Calculated properties

| Compound | Space group | System | Method | Remark | Result |
|---|---|---|---|---|---|
| Bi2Te2Se | - | free-standing 2D crystal, isotropic in-plane strain of +1% | HSE06@PBE | - | calculated band gap 1.3 eV |
| GaTe | - | sheet, -2% biaxial strain in its plane | GGA-PBEsol | - | electron affinity 3.8 eV |
| Hf2MoTiO8 | Pm, No. 6 | - | MACE-MPA-0 (machine-learned potential) | not the ground state | lowest optical phonon at the zone centre (negative if imaginary) 28.19 cm⁻¹ |
| WNb2ReS8 | Pmm2 | -1% biaxial strain in the (001) plane | r²SCAN+D3(BJ) | - | density of states within about 0.4 eV of the Fermi level 0.250 states/eV per atom; energy relative to the unstrained cell 1.959 meV/atom; mean in-plane stress, positive in tension -1.530 GPa |